Computed values

Q: What does DFT-r2SCAN give for a dilute B dopant on a P site in ZrCuSiP in P4/nmm (remark: with a chemical potential of -0.81 eV for the replaced atom)?
A: The solution energy relative to the elemental solute is 1.23 eV.

Q: What does DFT-r2SCAN give for Mg migration by the vacancy mechanism in AlN in P63mc (wurtzite, on Al's site, paired with a vacancy of Al, charge -4) (remark: The guest and the vacancy have formal charges of one sign, so they may repel, and be kept together only by the definition)?
A: The migration energy in the (0 0 1) plane is 2.38 eV, the highest transition state energy for dopant hopping is 1.51 eV and the upper limit of the migration energy for three-dimensional diffusion is 2.82 eV.